With r2SCAN+rVV10, we obtain for Br1 I2 Tl3 in Immm a conduction-band effective mass of 0.34 m_e. With r2SCAN+rVV10, we obtain for C48H26S2 in C2 a conduction-band effective mass of 5.70 m_e. Calculations on ZnScCrO4 in Imma with r2SCAN+U yield a conduction-band effective mass of 1.20 m_e. Calculations on K1 O3 Sb1 in Pn-3 with DFT (r2SCAN) yield a conduction-band effective mass of 0.39 m_e. Calculations on FeAlTiO5 in Cmc21 with r2SCAN+U yield a conduction-band effective mass of 6.40 m_e. Calculations on Ba6Co25S27 in P-1 with DFT (r2SCAN) yield a conduction-band effective mass of 7.50 m_e. Calculations on O4 Rb5 Y1 in Pmmn with r2SCAN+rVV10 yield a conduction-band effective mass of 0.48 m_e. Calculations on Ba2 Cl7 Sc1 in P21/c with r2SCAN+rVV10 yield a conduction-band effective mass of 5.50 m_e. Calculations on Mn2 Nb1 P12 in C2/c with DFT (r2SCAN) yield a conduction-band effective mass of 1.30 m_e. Calculations on O6 Rh1 Sr1 Te1 in P312 with DFT (r2SCAN) yield a conduction-band effective mass of 8.10 m_e. Calculations on LiAcNbN3 in C2/c with DFT (r2SCAN) yield a conduction-band effective mass of 0.52 m_e. With DFT (r2SCAN), we obtain for La3BeCrS7 in P63 a conduction-band effective mass of 4.80 m_e. Calculations on C14H19N7 in P-1 with r2SCAN+rVV10 yield a conduction-band effective mass of 7.10 m_e. Calculations on Br2 Ca1 I2 K2 in Immm with r2SCAN+rVV10 yield a conduction-band effective mass of 0.56 m_e. With r2SCAN+U+rVV10, we obtain for Ca3 Cl8 V1 in R-3m a conduction-band effective mass of 2.30 m_e. Calculations on Ca1 Cr2 H1 K3 O8 in C2/m with r2SCAN+U yield a conduction-band effective mass of 11.00 m_e.